Simulation summary

## TiMoAs2 (Pmc21), +2% uniaxial strain along [001]
r2SCAN results
theoretical band gap: 0.00 eV